Computed values

TiSe (Pnma) by r2SCAN -> colour CIELAB (L*) 74, colour CIELAB (a*) -3, colour CIELAB (b*) 11, colour CIELAB (C*) 11
Ca6AgAl (I4/mmm) by r2SCAN -> colour CIELAB (L*) 86, colour CIELAB (a*) -2, colour CIELAB (b*) 22, colour CIELAB (C*) 22
orthorhombic intermetallic Sc6Mg5Ag (Cmmm) by r2SCAN -> colour CIELAB (L*) 80, colour CIELAB (a*) -2, colour CIELAB (b*) 3, colour CIELAB (C*) 3
hexagonal intermetallic YbPtSn (P-62m) by r2SCAN -> colour CIELAB (L*) 74, colour CIELAB (a*) 6, colour CIELAB (b*) -3, colour CIELAB (C*) 7
La3Cu4Si4 (Immm) by r2SCAN -> colour CIELAB (L*) 75, colour CIELAB (a*) 0.00, colour CIELAB (b*) -1, colour CIELAB (C*) 1
tetragonal intermetallic La2PdIn (P4/mmm) by r2SCAN -> colour CIELAB (L*) 80, colour CIELAB (a*) -1, colour CIELAB (b*) 3, colour CIELAB (C*) 3
orthorhombic intermetallic LaCoGa4 (Pmma) by r2SCAN -> colour CIELAB (L*) 81, colour CIELAB (a*) 1, colour CIELAB (b*) 4, colour CIELAB (C*) 4
tetragonal DyAgSb2 (dysprosium silver antimonide) (P4/nmm) by r2SCAN -> colour CIELAB (L*) 73, colour CIELAB (a*) 2, colour CIELAB (b*) 0.00, colour CIELAB (C*) 2
Nb2IrSe6 (C2/m) by r²SCAN+rVV10 -> colour CIELAB (L*) 67, colour CIELAB (a*) -1, colour CIELAB (b*) -3, colour CIELAB (C*) 3
tetragonal intermetallic NbIr4Zn3 (P4/mmm) by r2SCAN -> colour CIELAB (L*) 77, colour CIELAB (a*) 0.00, colour CIELAB (b*) -5, colour CIELAB (C*) 5
YbBe2Si2 (P4/nmm) by r2SCAN -> colour CIELAB (L*) 76, colour CIELAB (a*) 3, colour CIELAB (b*) 5, colour CIELAB (C*) 6
WPtCu (P4/nmm) by r2SCAN -> colour CIELAB (L*) 83, colour CIELAB (a*) 1, colour CIELAB (b*) 3, colour CIELAB (C*) 3